Simulation summary

According to r²SCAN, BaS8 (C2) (element: Ba) has a minimum frequency of the Γ-point optical and cell-doubling zone-boundary phonons (r2SCAN) of 14 cm⁻¹.
According to r²SCAN+rVV10, TiNb2O (P21/m) has a net spin moment of 0.00 μB per atom.